Simulation summary

r²SCAN with HSE06 band edges predicts that interstitial titanium in silicon carbodiimide nitride (Si₂CN₄) [Aea2] (remark: a lower state may be missing; such peaks were too low in GaN) has a free-to-bound emission peak (radiative electron capture, initial q = +1) of 1.37 eV.

r²SCAN with HSE06 band edges gives Ta on Zn's site in MgZnO2 [Pmc21] (an ordered alloy) (remark: a lower state may be missing; an unsure finite-size correction; such peaks were too low in GaN) a PL peak position for radiative hole capture by the +1 charge state of 2.34 eV.

r²SCAN with HSE06 band edges gives interstitial tungsten in magnesium aluminium oxide spinel (remark: a lower state may be missing; an unsure finite-size correction; such peaks were too low in GaN) a free-to-bound emission peak (radiative electron capture, initial q = +4) of 3.32 eV.

r²SCAN with HSE06 band edges predicts that tin replacing selenium in ordered ZnSe₀.₂₅S₀.₇₅ [P4̄3m] (ordered alloy) (remark: such peaks were too low in GaN) has a free-to-bound emission peak (radiative electron capture, initial q = +1) of 1.17 eV.

r²SCAN with HSE06 band edges gives molybdenum replacing barium in rhombohedral barium metatitanate (remark: a charge may not be stable; such peaks were too low in GaN) a PL peak position for radiative hole capture by the +3 charge state of 1.18 eV.

r²SCAN with HSE06 band edges gives beryllium replacing aluminum in Al₇BN₈ [Cm] (chemically ordered alloy, 4b site, 4 N neighbors, mean bond length 1.90 Å) (remark: such peaks were too low in GaN; this method missed its lab check on levels) a free-to-bound emission peak (radiative electron capture, initial q = 0) of 2.31 eV.